First-principles data

| crystal | space group | functional | density of states within about 0.4 eV of the Fermi energy [states/eV per atom] |
|---|---|---|---|
| Ti<sub>4</sub>AuZnC<sub>2</sub> | No. 187 | DFT-LDA | 0.750 |